Computed values

| formula | symmetry | system | method | remark | result |
|---|---|---|---|---|---|
| bare TiN(100) versus amorphous Si3N4 with 4.3 NH2 and 4.3 NH per nm² | - | initial uptake of (2,4-dimethylpentadienyl)(ethylcyclopentadienyl)ruthenium after the inhibitor ethanol (100 Pa; a full layer wherever it stays), precursor at 10 Pa | transition-state theory on r2SCAN+rVV10 (no better than guessing on published processes) | this method missed its lab check on sticking probabilities; first steps on ideal surfaces, not a film's selectivity; one patch of a glass that a learned potential made; the slab has a lower form; this approach missed its lab check on selectivity; uptake on Si3N4 is rough; uptake on TiN(100) is rough | log10 of the uptake rate on TiN(100) over that on Si3N4 (250 °C) -45.8; log10 of the uptake rate on TiN(100) over that on Si3N4 (350 °C) -39.4 |
| pristine RuAl (110) facet | - | surface Ru atom (bonded to 6 Al and 4 Ru, and to Sn of the adsorbate; level with the adsorbate-free surface's top heavy atom) beside reacted SnCl4 (split into Cl2Sn (on Ru) and 2 × Cl (on Al and Ru)), at a coverage of 1.00/nm² | r2SCAN+rVV10 | other products may be lower | shortest bond length Ru-Al 2.51 Å; longest bond length Ru-Al 2.61 Å; shortest bond length Ru-Ru 2.92 Å; longest bond length Ru-Ru 3.06 Å; bond length Ru-Sn (to the adsorbate) 2.50 Å |
| Au (gold) | Fm3̄m, cubic | Au vacancy hopping, path: a nearest-neighbour hop | RPBE | - | migration barrier 0.47 eV |
| reaction Co(CH3CH(CH2)CH3)Cl* → CoCl* + CH3CH(CH2)CH3* on Al/Co-terminated CoAl(110) | - | - | RPBE//rev-vdW-DF2 | the program warned about an electronic state; the top lies below the separated reactants or products | activation barrier from the adsorbed reactant -0.06 eV |